Calculated properties

Q: What does harmonic transition-state theory on rev-vdW-DF2 give for cyclo[CH₂CH₂CH₂CHCH](ads) → cyclo[CH₂CH₂CHCHCH](ads) + H(ads) over Si-terminated NiSi₂ (111) (remark: this method missed its lab check on barriers)?
A: The log10(k_1/s⁻¹), forward step, T = 200 °C is 4.4, the log10(k_1/s⁻¹), forward step, T = 300 °C is 6.0, the log10(k_1/s⁻¹), forward step, T = 400 °C is 7.2, the log10 k_b (s⁻¹ per site, unit coverages) at 300 °C is 7.0 and the log10 of the reaction probability per incident gas molecule at 300 °C is -2.1.

Task: estimate the harmonic transition-state theory on r2SCAN+rVV10//rev-vdW-DF2 result for the surface reaction SiH_ads → H_ads + Si_ads on the Si termination of IrSi(011) (unit cell with b < a < c) (remark: the same calculation in rev-vdW-DF2 missed its lab check on barriers; no saddle, as the path falls straight to the products).
Answer: log10(k_1/s⁻¹), forward step, T = 200 °C 9.0, log10(k_1/s⁻¹), forward step, T = 300 °C 9.6, log10(k_1/s⁻¹), forward step, T = 400 °C 10.1 and log10 k_b (s⁻¹ per site, unit coverages) at 300 °C 7.8

Q: What does harmonic transition-state theory on r2SCAN+rVV10//rev-vdW-DF2 give for Rh(C₂H₄)Cl₂(ads) → RhCl₂(ads) + C₂H₄(ads) on mixed-terminated (Al/Rh) RhAl(110) (remark: the same calculation in rev-vdW-DF2 missed its lab check on barriers; DFT didn't follow the whole path)?
A: The log10(k_1/s⁻¹), forward step, T = 200 °C is 7.6, the log10(k_1/s⁻¹), forward step, T = 300 °C is 8.6, the log10(k_1/s⁻¹), forward step, T = 400 °C is 9.3 and the log10 k_b (s⁻¹ per site, unit coverages) at 300 °C is 5.1.

Q: What does harmonic transition-state theory on r2SCAN+rVV10//rev-vdW-DF2 give for the reaction Al(C2H5)3Br* → Al(C2H5)3* + Br* on Al/Sc-terminated Al3Sc(111) (remark: the same calculation in rev-vdW-DF2 missed its lab check on barriers; no saddle was found on the path)?
A: The log10(k_1/s⁻¹), forward step, T = 200 °C is 12.4, the log10(k_1/s⁻¹), forward step, T = 300 °C is 12.5, the log10(k_1/s⁻¹), forward step, T = 400 °C is 12.6 and the log10 k_b (s⁻¹ per site, unit coverages) at 300 °C is 8.9.

Q: What does harmonic transition-state theory on optB88-vdW//rev-vdW-DF2 give for the reaction CHOH* → CH* + OH* on Ir(111) (remark: the same calculation in rev-vdW-DF2 missed its lab check on barriers)?
A: The log10(k_1/s⁻¹), forward step, T = 200 °C is 6.3, the log10(k_1/s⁻¹), forward step, T = 300 °C is 7.3, the log10(k_1/s⁻¹), forward step, T = 400 °C is 8.1 and the log10 k_b (s⁻¹ per site, unit coverages) at 300 °C is 5.5.

Q: What does harmonic transition-state theory on r2SCAN+rVV10//rev-vdW-DF2 give for the reaction Ir(acac)2* + H* → Ir(acac)* + Hacac* on Al/Ir-terminated IrAl(110) (Hacac: acetylacetone (enol), acac: acetylacetonate) (remark: the same calculation in rev-vdW-DF2 missed its lab check on barriers; the barrier may be far too high, as the path may not begin at the reactant's lowest pose; DFT didn't follow the whole path)?
A: The log10 of the forward reaction rate per site in s⁻¹ at unit coverages and 200 °C is -12.9, the log10 of the forward reaction rate per site in s⁻¹ at unit coverages and 300 °C is -8.2, the log10 of the forward reaction rate per site in s⁻¹ at unit coverages and 400 °C is -5.0 and the log10 k_b (s⁻¹ per site, unit coverages) at 300 °C is -5.7.

Task: estimate the harmonic transition-state theory on RPBE//rev-vdW-DF2 result for CH₂C(O)CHC(CH₂)O* + O* → CH₂C(O)CHC(CH)O* + OH* on Ru(10-11).
Answer: log10 of the forward reaction rate per site in s⁻¹ at unit coverages and 200 °C -5.1, log10 of the forward reaction rate per site in s⁻¹ at unit coverages and 300 °C -1.9, log10 of the forward reaction rate per site in s⁻¹ at unit coverages and 400 °C 0.3 and log10 k_b (s⁻¹ per site, unit coverages) at 300 °C 5.4

Task: estimate the harmonic transition-state theory on rev-vdW-DF2 result for SiClF₂(ads) → SiF₂(ads) + Cl(ads) on Ni-terminated δ-Ni₂Si(100) (axes b < a < c) (remark: this method missed its lab check on barriers).
Answer: log10(k_1/s⁻¹), forward step, T = 200 °C 8.3, log10(k_1/s⁻¹), forward step, T = 300 °C 9.1, log10(k_1/s⁻¹), forward step, T = 400 °C 9.6 and log10 k_b (s⁻¹ per site, unit coverages) at 300 °C 9.6

Q: What does harmonic transition-state theory on RPBE//rev-vdW-DF2 give for the elementary step Ti(NH)I₃* → Ti(NH)I₂* + I* at the N/Ti-terminated (100) surface of TiN?
A: The log10(k_1/s⁻¹), forward step, T = 200 °C is 8.7, the log10(k_1/s⁻¹), forward step, T = 300 °C is 9.4, the log10(k_1/s⁻¹), forward step, T = 400 °C is 9.9 and the log10 k_b (s⁻¹ per site, unit coverages) at 300 °C is 8.9.

Task: estimate the harmonic transition-state theory on rev-vdW-DF2 result for the reaction Co(CH3CH(CH2)CH3)Cl* → CoCl* + CH3CH(CH2)CH3* on Al/Co-terminated CoAl(110) (remark: this method missed its lab check on barriers; the program warned about an electronic state).
Answer: log10(k_1/s⁻¹), forward step, T = 200 °C 11.3, log10(k_1/s⁻¹), forward step, T = 300 °C 11.8, log10(k_1/s⁻¹), forward step, T = 400 °C 12.1 and log10 k_b (s⁻¹ per site, unit coverages) at 300 °C 7.1

Q: What does harmonic transition-state theory on r2SCAN+rVV10//rev-vdW-DF2 give for the reaction Al(CH3CH(CH2)CH3)3* + Ti(N(CH3)2)2Cl2* → Al(CH3CH(CH2)CH3)3Cl* + Ti(N(CH3)2)2Cl* on Al-terminated Al3Ti(110) (remark: the same calculation in rev-vdW-DF2 missed its lab check on barriers)?
A: The log10 of the forward reaction rate per site in s⁻¹ at unit coverages and 200 °C is 8.0, the log10 of the forward reaction rate per site in s⁻¹ at unit coverages and 300 °C is 9.2, the log10 of the forward reaction rate per site in s⁻¹ at unit coverages and 400 °C is 10.1 and the log10 k_b (s⁻¹ per site, unit coverages) at 300 °C is 7.7.

Task: estimate the harmonic transition-state theory on RPBE//rev-vdW-DF2 result for the reaction SiCl2* → SiCl* + Cl* on Si-terminated TaSi2(10-12) (remark: the saddle is mainly another motion than the bond's breaking).
Answer: log10(k_1/s⁻¹), forward step, T = 200 °C 9.0, log10(k_1/s⁻¹), forward step, T = 300 °C 9.5, log10(k_1/s⁻¹), forward step, T = 400 °C 9.9, log10 k_b (s⁻¹ per site, unit coverages) at 300 °C 5.4 and log10 of the reaction probability per incident gas molecule at 300 °C 0.0

Q: What does harmonic transition-state theory on r2SCAN+rVV10//rev-vdW-DF2 give for the dissociation of adsorbed SiClOH into adsorbed OH and SiCl on the Si-terminated Mo₃Si(110) surface (remark: the same calculation in rev-vdW-DF2 missed its lab check on barriers)?
A: The log10(k_1/s⁻¹), forward step, T = 200 °C is 8.3, the log10(k_1/s⁻¹), forward step, T = 300 °C is 9.1, the log10(k_1/s⁻¹), forward step, T = 400 °C is 9.7 and the log10 k_b (s⁻¹ per site, unit coverages) at 300 °C is 9.9.

Q: What does harmonic transition-state theory on RPBE//rev-vdW-DF2 give for the elementary step SiHCl* → SiCl* + H* on the Si-terminated (011) surface of MnP-type RhSi (axes b < a < c)?
A: The log10(k_1/s⁻¹), forward step, T = 200 °C is 9.9, the log10(k_1/s⁻¹), forward step, T = 300 °C is 10.5, the log10(k_1/s⁻¹), forward step, T = 400 °C is 10.9 and the log10 k_b (s⁻¹ per site, unit coverages) at 300 °C is 9.0.

Task: estimate the harmonic transition-state theory on r2SCAN+rVV10//rev-vdW-DF2 result for the elementary step RuF₃* → RuF₂* + F* on the Ru/Si-terminated (110) surface of RuSi in the CsCl structure type (remark: the same calculation in rev-vdW-DF2 missed its lab check on barriers).
Answer: log10(k_1/s⁻¹), forward step, T = 200 °C 8.5, log10(k_1/s⁻¹), forward step, T = 300 °C 9.3, log10(k_1/s⁻¹), forward step, T = 400 °C 9.9 and log10 k_b (s⁻¹ per site, unit coverages) at 300 °C 5.7

Task: estimate the harmonic transition-state theory on optB88-vdW//rev-vdW-DF2 result for surface decomposition of Rh(C₂H₄)* to Rh* + C₂H₄* over Rh(111) (remark: the same calculation in rev-vdW-DF2 missed its lab check on barriers).
Answer: log10(k_1/s⁻¹), forward step, T = 200 °C 6.8, log10(k_1/s⁻¹), forward step, T = 300 °C 7.7, log10(k_1/s⁻¹), forward step, T = 400 °C 8.3 and log10 k_b (s⁻¹ per site, unit coverages) at 300 °C 10.8

Task: estimate the harmonic transition-state theory on r2SCAN+rVV10//rev-vdW-DF2 result for the surface reaction BH_ad → B_ad + H_ad on Mo(110) in the presence of 10.7 preadsorbed F per nm² (slab cell with a surface area of 1.12 nm²) (remark: the same calculation in rev-vdW-DF2 missed its lab check on clean surfaces' barriers; the layer rearranges into a higher form than its reference, and a lower one may exist; the layer has a lower arrangement that the search missed; the barrier may be too high, as the path starts above the reactants' lowest state).
Answer: log10(k_1/s⁻¹), forward step, T = 200 °C 5.2, log10(k_1/s⁻¹), forward step, T = 300 °C 6.5 and log10(k_1/s⁻¹), forward step, T = 400 °C 7.4

Q: What does harmonic transition-state theory on rev-vdW-DF2 give for the reaction CH2C(C)CH2* → CH2C(C)CH* + H* on Al-terminated RuAl(100) precovered with 1.9 tmm per nm² (1.07 nm² cell, tmm: trimethylenemethane) (remark: this method missed its lab check on clean surfaces' barriers)?
A: The log10(k_1/s⁻¹), forward step, T = 200 °C is -4.4, the log10(k_1/s⁻¹), forward step, T = 300 °C is -1.3, the log10(k_1/s⁻¹), forward step, T = 400 °C is 0.9 and the log10 k_b (s⁻¹ per site, unit coverages) at 300 °C is 9.4.

Task: estimate the harmonic transition-state theory on RPBE//rev-vdW-DF2 result for the dissociation of SiClI* into SiI* and Cl* on Si-terminated hexagonal MoSi₂(10-11) (remark: the surface itself rearranges).
Answer: log10(k_1/s⁻¹), forward step, T = 200 °C 9.7, log10(k_1/s⁻¹), forward step, T = 300 °C 10.1 and log10(k_1/s⁻¹), forward step, T = 400 °C 10.4

Q: What does harmonic transition-state theory on r2SCAN+rVV10//rev-vdW-DF2 give for the reaction Ti(N(CH3)2)3(Cp)* → Ti(CH3NCH2)(N(CH3)2)2(Cp)* + H* on Al-terminated γ-TiAl(110) (remark: the same calculation in rev-vdW-DF2 missed its lab check on barriers; the slab's lower magnetic state isn't used)?
A: The log10(k_1/s⁻¹), forward step, T = 200 °C is 2.5, the log10(k_1/s⁻¹), forward step, T = 300 °C is 4.2, the log10(k_1/s⁻¹), forward step, T = 400 °C is 5.4, the log10 k_b (s⁻¹ per site, unit coverages) at 300 °C is 2.7 and the log10 of the reaction probability per incident gas molecule at 300 °C is -6.8.

Task: estimate the harmonic transition-state theory on optB88-vdW//rev-vdW-DF2 result for the reaction SiCl3N(CH3)2* → N(CH3)2* + SiCl3* on Si-terminated CoSi2(111) (remark: the same calculation in rev-vdW-DF2 missed its lab check on barriers; only an estimate, as no saddle converged).
Answer: log10(k_1/s⁻¹), forward step, T = 200 °C -1.7, log10(k_1/s⁻¹), forward step, T = 300 °C 0.6, log10(k_1/s⁻¹), forward step, T = 400 °C 2.2, log10 k_b (s⁻¹ per site, unit coverages) at 300 °C -4.0 and log10 of the reaction probability per incident gas molecule at 300 °C -10.7

Q: What does harmonic transition-state theory on r2SCAN+rVV10//rev-vdW-DF2 give for the reaction CH2CC* → CHCC* + H* on Al-terminated θ-CuAl2(001) (remark: the same calculation in rev-vdW-DF2 missed its lab check on barriers; the surface itself rearranges)?
A: The log10(k_1/s⁻¹), forward step, T = 200 °C is -1.5, the log10(k_1/s⁻¹), forward step, T = 300 °C is 1.2, the log10(k_1/s⁻¹), forward step, T = 400 °C is 3.1 and the log10 k_b (s⁻¹ per site, unit coverages) at 300 °C is 5.0.

Task: estimate the harmonic transition-state theory on r2SCAN+rVV10//rev-vdW-DF2 result for the surface reaction Ta(HCl)NCl₃* → TaNCl₃* + HCl* on the N termination of ε-phase TaN(10-11) (remark: the same calculation in rev-vdW-DF2 missed its lab check on barriers; the barrier may be far too high, as the path may not begin at the reactant's lowest pose; no saddle, as the path falls straight to the products; a reactant or product has no intact minimum; further bonds break past the saddle).
Answer: log10(k_1/s⁻¹), forward step, T = 200 °C 6.1, log10(k_1/s⁻¹), forward step, T = 300 °C 7.3 and log10(k_1/s⁻¹), forward step, T = 400 °C 8.2

Q: What does harmonic transition-state theory on optB88-vdW//rev-vdW-DF2 give for dissociation of adsorbed CN into C* and N* on Co(0001) (remark: the same calculation in rev-vdW-DF2 missed its lab check on barriers)?
A: The log10(k_1/s⁻¹), forward step, T = 200 °C is -6.8, the log10(k_1/s⁻¹), forward step, T = 300 °C is -3.4, the log10(k_1/s⁻¹), forward step, T = 400 °C is -1.0 and the log10 k_b (s⁻¹ per site, unit coverages) at 300 °C is -0.8.